We ran r2SCAN+U on ZnFe2GeO6 (R3) and found that its magnetic moment per atom is 0.00 μB/atom.
When tetragonal LiSrAlSb2 (I-4m2, #119) is calculated with r2SCAN+rVV10, the magnetic moment per atom is 0.00 μB/atom.